{"compound": "AgBi3", "space_group": "Imm2", "method": "r²SCAN+rVV10", "states at Fermi level with spin-orbit coupling [per eV per atom]": 0.52}
{"compound": "Ca2GeSi2", "space_group": "C2/m", "method": "r²SCAN", "mean Bader charge (Ca) [e]": 1.35, "mean Bader charge (Ge) [e]": -0.92, "mean Bader charge (Si) [e]": -0.89}
{"compound": "LaAuSi", "space_group": "#71", "method": "r²SCAN", "states at the Fermi level per eV per atom of its element (La 5d)": 0.48, "states at the Fermi level per eV per atom of its element (La 4f)": 0.052, "states at the Fermi level per eV per atom of its element (Au 5d)": 0.042, "states at the Fermi level per eV per atom of its element (Si 3p)": 0.14}
{"compound": "CaAg₅", "space_group": "#216", "method": "r²SCAN", "remark": "metallic, and in good metals electrons carry most of the heat", "electronic thermal conductivity by Wiedemann Franz at 300 K [W/(m K)]": 58, "bulk over shear modulus": 3.22, "longitudinal sound speed [km/s]": 3.67, "transverse sound speed [km/s]": 1.72, "mean sound speed [km/s]": 1.94, "Debye temperature [K]": 213, "minimum lattice thermal conductivity [W/(m K)]": 0.54}
{"compound": "CuAuF4", "space_group": "I4/mcm", "method": "r²SCAN", "spin polarisation at Fermi level [%]": -100}
{"compound": "Rh₂CuGe", "space_group": "#123", "method": "r²SCAN", "absorption of a small sphere in water (400 to 700 nm) [μm²/μm³]": 13, "absorption of a small sphere in water (700 to 1350 nm) [μm²/μm³]": 4.7}
{"compound": "BaCuInS3", "space_group": "Cmcm", "method": "r²SCAN", "mean Bader basin volume (Ba) [Å³]": 25.7, "mean Bader basin volume (Cu) [Å³]": 12.9, "mean Bader basin volume (In) [Å³]": 15.1, "mean Bader basin volume (S) [Å³]": 26.5}
{"compound": "Cs2Tl3Br5", "space_group": "C2/m", "method": "r²SCAN+rVV10 shifted to the HSE06 gap", "onset of direct absorption at 1 per μm [eV]": 3.68, "computed onset above band gap [eV]": 0.15, "onset of direct absorption at 10 per μm [eV]": 4.29, "direct absorption at 589 nm [per μm]": 0.00, "efficiency of an ideal solar cell 0.5 μm thick by direct absorption [%]": 0.6}